* the gas-phase dissociative ionization e⁻ + Mo(CNMe) → Mo + CNMe⁺ + 2 e⁻, CNMe: methyl isocyanide: PBE0-D3(BJ)//ωB97X-D3(BJ) (remark: not checked against measurements; a ground state's spin is unsure) thermodynamic threshold (T = 0 K) 11.98 eV
* Ni–Rh pair (neutral atoms, isolated), lowest-energy state found, with respect to the isolated atoms: scalar-relativistic Hartree-Fock (remark: not checked against measurements) interaction energy ΔE_int at 0.7 Å 560.5 eV, interaction energy ΔE_int at 0.8 Å 322.3 eV, interaction energy ΔE_int at 0.9 Å 194.4 eV, interaction energy ΔE_int at 1 Å 121.2 eV, interaction energy ΔE_int at 1.1 Å 77.03 eV, interaction energy ΔE_int at 1.2 Å 49.57 eV
* a-Si3N4 with an areal density of 4.3 per nm² for NH2 and 4.3 per nm² for NH, reaction [CH3O3S]* + HfCl4 → Cl* + [CH3O3S]HfCl3 at a full inhibitor layer of methanesulfonic acid (bound by MeSO3H + NH2* → CH3SO3* + NH3; 3.4 per nm²), supercell area 1.16 nm², p_gas = 10 Pa: transition-state theory on r2SCAN+rVV10 (remark: not checked against measurements; from a constrained structure, not a true saddle; its edge-sharing tetrahedra may be unusually reactive; one patch of a glass that a learned potential made; the slab has a lower form; with estimated vibrations) E_a(from adsorbed state, 250 °C) in the Arrhenius rate law 2.01 eV, log₁₀ of the Arrhenius prefactor for the surface reaction starting from the adsorbed state, in s⁻¹, at 250 °C 13.1, log10 of the first-order rate constant for reaction of the adsorbed species, in s⁻¹, at 250 °C -6.3, lg(k_rev/s⁻¹), T = 250 °C 2.0, log10 of the reaction probability at 250 °C -10.1
* diamond cubic silicon, Si_i–Ge_Si complex, q = +1, S = 1/2, approximate Cs symmetry: DD-PBE0 on HSE06 geometries (remark: this charge is never the stable one) spin population summed over all Ge atoms 0.02 electrons, spin population summed over all Si atoms 0.98 electrons
* amorphous In-Ga mixed oxide with a molar In-to-Ga ratio of 1:1, O atom (bonded to 2 In and 1 Ga; to 3 In and 1 Ga without the defect; 2.14 Å from the defect) at interstitial H (charge +1; as a hydroxyl; nearest metals In at 2.6 Å, In at 2.7 Å, In at 2.7 Å, In at 3.0 Å and Ga at 3.0 Å): DFT (r2SCAN) (remark: not checked against measurements; a learned potential made the glass; includes a lasting rearrangement of the glass; without the cell's charged background, about 0.2 eV higher per unit of positive charge; with the core hole its sign may differ) initial-state O 1s core-level binding energy shift relative to the O average in the defect-free film 0.07 eV, defect-induced initial-state shift in the O 1s binding energy of the same atom -0.51 eV
* one Cl2 molecule on free-standing monolayer h-BN with a ten-atom hole (two fused rings) whose 8 rim atoms each carry one H, through-sheet diffusion saddle point, relaxed defect differs above and below, one side chosen as upper: HSE06-D3(BJ) on r2SCAN+rVV10 geometries (remark: the molecule can also react with the sheet) calculated Γ-point energy gap E_g in a supercell with 94 sheet atoms 2.86 eV
* tetragonal P42/nmc HfO2 with Eu substituting 6.25% of the cation sites and charge-compensating vacancies on 1.56% of the O sites, no applied stress, one SQS realization with cell contents Hf30Eu2O63: DFT-LDA (remark: not checked against measurements; the tetragonal cell is distorted, and is tetragonal only on average) shortest edge length of the pseudo-cubic unit cell 5.042 Å, intermediate pseudocubic lattice parameter 5.050 Å, largest pseudocubic lattice parameter 5.091 Å
* zincblende boron phosphide (space group F-43m), Cl_P, 1×10²⁰ cm⁻³ of defects in the +2 charge state, neglecting phonon-carrier scattering: PBEsol (partly with r2SCAN force constants) + T-matrix and Boltzmann transport (remark: the same calculation in r2SCAN missed its lab check on dopants that give free carriers; from a small supercell, whose images affect the defect strongly) average defect scattering rate of 1.5 THz phonons from the force-constant difference alone 0.28 ns⁻¹, average defect scattering rate of 2 THz phonons from the force-constant difference alone 1.0 ns⁻¹, average defect scattering rate of 3 THz phonons from the force-constant difference alone 7.7 ns⁻¹, average defect scattering rate of 4 THz phonons from the force-constant difference alone 90 ns⁻¹, average defect scattering rate of 6 THz phonons from the force-constant difference alone 62 ns⁻¹, average defect scattering rate of 8 THz phonons from the force-constant difference alone 80 ns⁻¹
* the gas-phase dissociation BMe2(OEt)⁺ → BMe(OEt)⁺ + CH3: ωB97M-V//ωB97X-D3(BJ) (remark: not checked against measurements) ΔE of dissociation at 0 K 0.40 eV
* tetragonal P42/nmc HfO2 with Sc substituting 6.25% of the cation sites and charge-compensating vacancies on 1.56% of the O sites, film constrained in plane to the (111) net of the polar phase, biaxially strained by 0%, own lowest-energy orientation, alloy modeled by one Hf30Sc2O63 SQS: r2SCAN+rVV10 (remark: this method missed its lab check; the tetragonal cell is distorted, and is tetragonal only on average) one third of the trace of the static dielectric tensor at fixed strain 29.1, static ε_zz at fixed strain, z along the film normal and the fourfold axis at about 55° to z 26.9, ε_min^S (static, smallest principal value) 20.3, intermediate principal low-frequency dielectric constant at constant strain, ionic plus electronic 28.3, maximum principal value of the clamped static dielectric tensor (constant strain) 38.8
* amorphous In-Zn mixed oxide with a molar In-to-Zn ratio of 1:3, Zn atom (bonded to 5 O; 3.41 Å from the defect) at an O vacancy holding one H (charge -1; as H on metal; the missing O was bonded to 1 In and 3 Zn; nearest metals Zn at 1.5 Å, Zn at 1.7 Å, Zn at 1.8 Å, Zn at 2.6 Å and Zn at 2.9 Å): DFT (r2SCAN) (remark: such values missed their lab check; a learned potential made the glass; metals trap two of the electrons, and in HSE06 such forms are almost never as stable as charge +1) C_Q (e²qQ/h) of ⁶⁷Zn 9.9 MHz, EFG asymmetry parameter η 0.74
* clean RuAl(110) surface, C atom (in C4H9S; bonded to 3 H and C) of reacted BuSH (split into C4H9S (on Ru) and H (on Ru)), coverage 1.00 × 10¹⁴ cm⁻²: RPBE ΔSCF on r2SCAN+rVV10 geometries (remark: not checked against measurements; other products may be lower) core-level C 1s binding-energy shift (relative to C bonded to 3 H and C in gaseous BuSH, after adding the adsorbate-free surface's work function) -1.35 eV